Computed values

crystal, symmetry, case, theory, remark, result, experimental value
C4H9P7, P21/m, -, HSE06+D3(BJ), -, electronic density of states near the Fermi level (within about 0.4 eV) 0.059 states/eV per atom, -
orthorhombic Cu₅Co₉, "Amm2, #38", +2.4% biaxial strain in the (001) plane, PBEsol, -, distance from Cu to its farthest first-shell neighbor 2.548 angstrom; strain perpendicular to the (001) plane -1.997 %, -
cubic FeScSrBaO₆, "F4̄3m, #216", on the lattice of BaSrScTiO6, HSE06, -, B_0 113 GPa, -
trigonal Sb₂SSe₂, "P3̄m1, #164", -, LDA, -, c44 15.57 GPa; isotropic Poisson ratio (VRH) 0.305, -
SrMn2Al9, P6/mmm, -, PBE, -, mean atomic volume 18 Å³ per atom, -
rhombohedral Ga₂In₂P₃As, "R3m, #160", -, HSE06, -, calculated band gap 1.3 eV, -
rhombohedral Ti₃WHfC₅, "R3m, #160", at 6 GPa, AM05, -, electronic density of states near the Fermi level (within about 0.2 eV) 0.253 states/eV per atom, -
monoclinic BaSiS₃, "C2/m, #12", -, PBEsol, doubtful, harmonic mean of the directional hole effective masses 1.143 m_0, -
orthorhombic CoZrHf₂, "Cmc2₁, #36", "-2.4% uniaxial strain along [100], other dimensions held", PBEsol, -, calculated band gap 0.0 eV, -
rhombohedral HgCd₃S₂Se₂, "R3m, #160", -, HSE06, -, calculated direct band gap 1.137 eV, -
hexagonal Au₅Ba, "P6/mmm, #191", -, LDA, doubtful: it includes the strain energy of another functional's geometry, ΔH_f -0.3 eV per atom, -
monoclinic Ni₃Pt₄CoSi₄, "Pm, #6", "+3% biaxial strain in the (001) plane, other dimensions held", r2SCAN, -, average nearest-neighbor distance ⟨d_NN⟩ 2.325 angstrom; minimum first-shell coordination distance d_min of Ni 2.218 angstrom; distance from Ni to its farthest first-shell neighbor 2.958 angstrom, -
triclinic C₁₁H₆ClO₃P, "P1̄, #2", at 1.5 GPa, PET-MAD-S 1.6+D3(BJ) (machine-learned potential), without LO-TO splitting, highest optical phonon frequency at Γ 3271 cm^-1, -
tetragonal Al₈Ir, "I4/mmm, #139", -, SevenNet-l3i5 (machine-learned potential), -, ΔH_f -0.2 eV per atom, -
1T-platinum disulphide, -, +1% biaxial strain in the (10-10) plane, HSE06+D3, doubtful, electron band mass 0.32 m_0, -
triclinic C₂₂H₁₂S₄, "P1̄, #2", -, HSE06+D3(BJ), doubtful, harmonic mean of the directional hole effective masses 3.524 m_0, -
rhombohedral Al₂CuAgHg₄, "R3̄m, #166", -, vdW-DF3-opt1, doubtful: it includes the strain energy of another functional's geometry, ΔH_f 0.2 eV per atom, -
triclinic C₈H₇BrO₂, "P1̄, #2", "+2% biaxial strain in the (001) plane, other dimensions held", HSE06+D3(BJ), -, calculated direct band gap 3.474 eV, -
tetragonal Zn₄RhSc₅, "P4/mmm, #123", -, SevenNet-l3i5 (machine-learned potential), -, c44 33.54 GPa; isotropic Poisson ratio (VRH) 0.353; longitudinal wave velocity of the polycrystalline aggregate 4.648 km s⁻¹; polycrystalline shear wave velocity 2.214 km s⁻¹; θ_D from the mean sound velocity 280.8 K, -
trigonal Ga₄Al₂As₃Bi₃, "P3m1, #156", on the lattice of Ga4Al2As3Sb3, r2SCAN, -, B_0 68 GPa, -
Ti4CrN4, I4/m, -, HISS, -, net spin moment 0.3 μB/atom, -
Mg4CdZnS6, P2/m, -, r2SCAN+D4, -, electron band mass 0.33 m_0, -
MgIr2N6, Cmmm, on the lattice of MgIr2O6, LDA, -, electronic density of states near the Fermi level (within about 0.4 eV) 0.583 states/eV per atom, -
monoclinic Al₂In₃AsSb₄, "C2, #5", -, r2SCAN+D3(BJ), doubtful: it includes the strain energy of another functional's geometry, ΔH_f -0.3 eV per atom, -
tetragonal Ni₃Co, "I4/mmm, #139", -, MACE-MPA-0 (machine-learned potential), -, mean atomic volume 11 Å³ per atom, -
AgGaSe2, Fdd2, -, MS1, -, calculated band gap 0.7 eV, AgGaSe2 (I-42d): band gap 1.83 eV (direct)
monoclinic OsKOCl₄, "C2/m, #12", +1.6% uniaxial strain along [010], r2SCAN+D3(BJ), -, distance from O to its farthest first-shell neighbor 1.883 angstrom; avg. transverse strain ε_T -0.521 %, -
C16H4F6P2Se2, P-1, -, r2SCAN+D3(BJ), -, electron band mass 4.01 m_0, -
orthorhombic Al₅CuFeLa, "Imm2, #44", -, r2SCAN, -, mean atomic volume 17 Å³ per atom, -
Sc4Bi2SeS, I-4m2, -, HSE06, -, ΔH_f -1.3 eV per atom, -
trigonal Al₄Fe₃Mn₂, "P3̄m1, #164", at 12 GPa, rVV10, -, mean atomic volume 12 Å³ per atom, -
Cs2PtC6N6, P-31m, -, GW (G0W0@HSE06), -, calculated direct band gap 9.798 eV, -